crystal & system & functional & remark & result \\
\hline
gas-phase reaction SiBr3I + HI → SiBr2I2 + HBr & - & PW6B95-D3(BJ)//ωB97X-D3(BJ) & - & enthalpy of reaction at 298 K 8.6 kJ/mol \\
amorphous Ga-Zn oxide (Ga:Zn = 1:1) & O atom (bonded to 2 Ga and 1 Zn at 1.84 to 1.97 Å) (the higher in coupling of 2 such), defect-free, quenched sample 5 & r²SCAN & such values missed their lab check; a learned potential made the glass & C_Q(¹⁷O) 4.89 MHz; EFG tensor asymmetry 0.14 \\